Computed values

compound	symmetry	case	expt.	method	remark	result
monoclinic K3NaAu2As2	Pm	-	-	HLE17	-	hole mass (harmonic mean over directions) 1.579 m_e
monoclinic gadolinium dicarbide	C2/m	-	-	DFT-PBEsol	-	mean distance from the Gd site to its 9 nearest neighbours 2.632 Å
monoclinic FrRbK2Cl4	P2/m	-	-	DFT-HSE06	-	density 2.994 g/cm³; mean distance to the nearest neighbour 3.251 Å; lattice constant a 8.124 Å; lattice constant b 4.677 Å; lattice constant c 8.172 Å; β of the conventional cell 109.3 °
Rh2Pt7	P-31m	-	-	MS-PBEl	-	density of states within about 0.2 eV of the Fermi level 1.763 states/eV per atom
orthorhombic MoRu3	Pmm2	uniaxially strained by +2% along [010], zero transverse strain	-	DFT-r2SCAN	-	density of states within about 0.2 eV of the Fermi level 0.909 states/eV per atom; mean Fermi velocity 4.642 10⁵ m/s; energy relative to the unstrained cell 9.958 meV/atom; uniaxial stress, positive in tension 11.37 GPa
AgCu4NiIn2	Pm	-	-	DFT-r2SCAN	-	theoretical band gap 0.00 eV
rhombohedral PbVF6	R-3	-	-	PET-OMat-S (machine-learned potential)	-	volume 19.1 Å³/atom
tetragonal HfNi2Si2	I4/mmm	under uniaxial strain of -1% in the [110] direction	-	DFT-r2SCAN	-	mean transverse strain 0.290 %
Zn2Cd2SeTe3	Amm2	-	-	DFT-PBEsol	-	mean electron effective mass 0.06 m_e
tetragonal YSn2	I4_1/amd	-	-	DFT-PBEsol	-	density of states within about 0.2 eV of the Fermi level 0.475 states/eV per atom
tetragonal Sc3CoPt2	P4/mmm	-	-	DFT (LDA)	-	net magnetic moment 0.04 μB/atom
orthorhombic Ga5N2P2As	Imm2	-	-	DFT-HSE06	doubtful: it includes the strain energy of another functional's geometry	formation energy -0.31 eV/atom
Sb2RuFeO6	Cm	-4.5% uniaxial strain along [100], other dimensions held	-	CHGNet 0.3.0 (machine-learned potential)	doubtful: it relaxed to a cell whose proportions differ from the given one's by over 8%	energy relative to the unstrained cell 6.960 meV/atom; uniaxial stress, positive in tension -3.344 GPa
hexagonal NbMnAs	P-62m	-	-	DFT-HSE06	not the ground state	net magnetic moment 1.24 μB/atom
cubic BaBi2	Fd-3m	-	-	DFT-HSE06	-	density of states within about 0.2 eV of the Fermi level 0.442 states/eV per atom
YScZn6	P4/mmm	-	-	DFT-r2SCAN	-	density 6.177 g/cm³; mean distance to the nearest neighbour 2.868 Å; lattice constant a 4.173 Å; lattice constant c 8.123 Å; mean distance from the Zn site to its 12 nearest neighbours 2.925 Å
cubic neon	Im-3m	at 1.5 gigapascals	Ne (solid, Fm-3m) at ambient pressure: band gap = 21.3 eV	MGGAC	-	theoretical smallest direct gap 14.19 eV
orthorhombic perovskite barium titanium oxide	-	under +1.8% shear between [001] and [010]	-	DFT-r2SCAN	doubtful	hole mass (harmonic mean over directions) 1.282 m_e
orthorhombic Zr3Co3Zn2Hg	Amm2	-4.5% biaxial strain parallel to (001), zero out-of-plane strain	-	HISS	-	net magnetic moment 0.38 μB/atom
rhombohedral Ba2PtCu	R3m	-	-	DFT-r2SCAN	-	volume 37.0 Å³/atom
monoclinic Ga4Al2AsSb5	C2	+0.5% (001) biaxial strain	-	DFT-HSE06	-	volume 28.1 Å³/atom
monoclinic PNO2F6	C2/m	+2% (001) biaxial strain	-	HSE06+D3	-	theoretical band gap 5.67 eV
trigonal CaBAsO5	P3_121	keeping the CaBPO5 lattice	-	optB88-vdW	-	theoretical smallest direct gap 3.343 eV
Ge2MnTe4	R-3m	-	-	mBEEF	-	net magnetic moment 0.50 μB/atom